An N atom (bonded to H and 2 C, and to Hf of the surface) of intact adsorbed HNMe2 on monoclinic HfO$_{2}$(-111) fluorinated to 18.3 F atoms/nm² (coverage 0.76 per nm²) was studied in r²SCAN+rVV10 (remark: the surface is metastable, as it has a lower form; a bond of the surface opens), where its bond length N-H equals 1.02 Å, its shortest bond length N-C equals 1.48 Å, its longest bond length N-C equals 1.49 Å, its bond length N-Hf (to the surface) equals 2.47 Å and its height above the adsorbate-free surface's top heavy atom equals 0.4 Å.

Within PBEsol ΔSCF on r²SCAN+rVV10 geometries, a Si atom (bonded to 3 Cl, and to Cu of the surface) of intact adsorbed SiCl3 on clean Cu(111) (coverage 1.14 per nm²) (remark: its lab check passed, but had no case like this) is found to have a core-level Si 2p3/2 binding energy (from the Fermi level, calibrated to one measured line) of 101.48 eV.

Within DFT-r2SCAN, the W-for-Sc substitution at the coincidence-type interphase boundary between (111)-oriented Al$_{3}$Sc and (0001)-oriented Ru (most stable site, one solute atom per 0.87 nm², matched at 3:13 surface cells, rotated by 16.1°, Ru strained by 2.7% and 2.7%) (remark: an idealized interface, with no sites tried inside the Ru) is found to have a shortest W-Al distance from the solute of 2.66 Å, a shortest W-Ru distance from the solute of 2.89 Å, a Bader charge of the W solute of -2.54 e and a Voronoi volume of the W solute of 15.4 Å³.

Within LAK on r²SCAN geometries, an O atom (bonded to 2 In and 2 Zn; 2.85 Å from the defect) at an O vacancy (charge 0; the missing O was bonded to 4 Zn; nearest metals Zn at 1.6 Å, Zn at 1.7 Å, Zn at 1.8 Å, Zn at 2.5 Å and In at 3.0 Å) in amorphous In-Zn oxide (In:Zn = 1:5) (remark: such values missed their lab check; a learned potential made the glass; it may ionize in a larger cell) is found to have a quadrupole coupling C_Q of ¹⁷O of 2.55 MHz.

Within harmonic transition-state theory on RPBE//rev-vdW-DF2, the reaction MoCp(CO)2(NO)* → MoCp(CO)(NO)* + CO* on Mo(110) precovered with 9.1 CO per nm² (1.75 nm² cell) (remark: the barrier may be too high, as the path starts above the reactants' lowest state; any barrier to entering the layer is left out; may be too fast, as any rise to the separated fragments isn't counted) is found to have a log10 of the reaction probability per collision from the gas (300 °C, if the layer doesn't block it) of -10.8.

Within PBEsol + Landauer transport, Ag substituting for Cu at the Σ5 (310)[001] symmetric tilt grain boundary in θ-CuAl2 (2.2 solute atoms per nm²) (remark: the same calculation in r2SCAN missed its lab check on pure metals' clean boundaries; may include another fault beside the boundary; may not be converged) is found to have a specific resistance added to the clean boundary's of 0.007 fΩ m², a specific resistance of 0.454 fΩ m², a mean electron reflection probability of 30.2 % and a Landauer conductance per area of 0.6666 ×10¹⁵ S/m².

a substrate-free Hf$_{0.5}$Zr$_{0.5}$O$_{2}$ film 6 cation layers thick, cut parallel to the (-111) plane of the monoclinic P21/c crystal (Hf and Zr in alternate planes, bare, doped with 2 Sm for Hf and 1 O vacancy per 44 Å² cell, dopants in the outermost cation layer) was studied in PBEsol on r²SCAN+rVV10 geometries (remark: not checked against measurements), where its solution energy (taking up bixbyite Sm2O3 and giving off monoclinic HfO2) equals -0.443 eV per Sm and its change on doping in the vacuum-level step (face near the dopants minus far face) equals -1.21 eV.

Within DFT-r2SCAN, amorphous GeSe with one added Rh atom (charge 0, mean over cells) (remark: a learned potential made the glass) is found to have a Bader charge of Rh (at the start of migration) of -0.17 e, a net spin moment (at the start of migration) of 1 μB, a distance from Rh to its nearest atom (at the start of migration) of 2.37 Å and a strain energy of the glass (at the start of migration) of 1.66 eV.

a shorted capacitor of wurtzite Al0.67Sc0.33N (0001) between Mo(110) electrodes (8 cation planes thick, ordered alloy with zigzag chains of the rarer cation, bcc Mo strained to fit the film, abrupt single-domain model, with Ru in place of the metal of the electrode's first plane at its top interface) was studied in r²SCAN+rVV10 (remark: not checked against measurements; an electrode reconstructed; such voltages were far off in lab checks, mostly with the wrong sign), where its built-in voltage (top electron barrier minus bottom, at zero displacement field) equals 0.24 V.

An O atom (neighbours Ga at 1.83 Å (which has 4 O), Ga at 1.83 Å (4 O), Zn at 1.95 Å (4 O)) in a-Ga-Zn-O (cation ratio Ga:Zn = 1:1) (defect-free, quenched sample 5, 1 eV broadening, energy scale calibrated to ZnO's measured peak) was studied in LAK with a full core hole on r²SCAN geometries (remark: not checked against measurements; a learned potential made the glass), where its peak cross-section of the O K-edge absorption (1st of 2 peaks) equals 1.41 Mb and its peak cross-section of the O K-edge absorption (2nd of 2 peaks) equals 0.39 Mb.

4H-SiC:Bi (P63mc, 0.781% of C sites, [Bi] = 3.8×10²⁰ cm⁻³) (periodic array of neutral dopants, site beside 4 Si (hexagonal), at the undoped r2SCAN lattice, site symmetry 3m, no spin-orbit coupling) was studied in LAK on r²SCAN geometries (remark: not checked against measurements; another form is close in energy, and other methods may prefer it; its carriers are neither clearly free nor bound), where its calculated mean energy of the minority-spin impurity band in the gap (above the valence band edge) equals 0.37 eV, its calculated bottom of the minority-spin impurity band in the gap (above the valence band edge) equals 0.15 eV, its calculated top of the minority-spin impurity band in the gap (above the valence band edge) equals 0.69 eV, its filling of the minority-spin impurity band in the gap equals 100 %, its share on Bi of the minority-spin impurity band in the gap equals 28 % and its share on Bi's neighbors of the minority-spin impurity band in the gap equals 14 %.

Within DFT-r2SCAN, Ru substituting for Ni at the Σ7 (321)[-111] symmetric tilt grain boundary in CsCl-type NiAl (one solute atom per 0.92 nm²) (remark: not checked against measurements) is found to have a Rice-Wang change in the work of separation per solute atom (negative if embrittling) (solute at its most stable site on either fracture surface) of 0.10 eV, a change in the work of separation per area (solute at its most stable site on either fracture surface) of 0.02 J/m² and a free-surface segregation energy from a substitutional site in bulk NiAl (negative if bound) (solute at its most stable site on either fracture surface) of -0.07 eV.